Task: estimate the transition-state theory on rev-vdW-DF2//r2SCAN+rVV10 (no better than guessing on published processes) result for the initial uptake of tetrakis(dimethylamido)hafnium after the inhibitor (dimethylamino)trimethylsilane (100 Pa; a full layer wherever it stays) on bare W(110) compared with AlN(0001) terminated on its top Al atoms by NH₂ (three sites in four) and NH₃ (one site in four) (10 Pa precursor partial pressure) (remark: this method missed its lab check on sticking probabilities; first steps on ideal surfaces, not a film's selectivity; this approach missed its lab check on selectivity; uptake on W(110) may be too high).
Answer: log10 of the uptake rate on W(110) over that on AlN (150 °C) -3.1, log10 of the uptake rate on W(110) over that on AlN (250 °C) -3.0 and log10 of the uptake rate on W(110) over that on AlN (350 °C) -2.9